Q: What does r2SCAN+U give for K2TlNiF6 (space group R-3)?
A: The net magnetic moment μ is 0.0 μ_B/atom.

Q: What does r2SCAN give for VGe (space group Cmcm)?
A: The net magnetic moment μ is 0.0 μ_B/atom.

Task: estimate the r2SCAN result for GdLuS$_{3}$ (space group Cmcm).
Answer: net magnetic moment μ 1.4 μ_B/atom

Task: estimate the r2SCAN result for Yb(OH)$_{3}$ (space group R$\bar{3}$).
Answer: net magnetic moment μ 0.1 μ_B/atom

Task: estimate the r2SCAN result for CaNbF$_{6}$ (space group P$\bar{1}$).
Answer: net magnetic moment μ 0.1 μ_B/atom

Task: estimate the r2SCAN result for TiMoCrMn (space group F$\bar{4}$3m).
Answer: net magnetic moment μ 0.2 μ_B/atom

Q: What does r2SCAN+U give for Mn$_{3}$Al$_{4}$Cr$_{2}$O$_{12}$ (space group C2/m)?
A: The net magnetic moment μ is 0.0 μ_B/atom.

Task: estimate the r2SCAN result for CrMnAlC (space group P$\bar{3}$m1).
Answer: net magnetic moment μ 0.7 μ_B/atom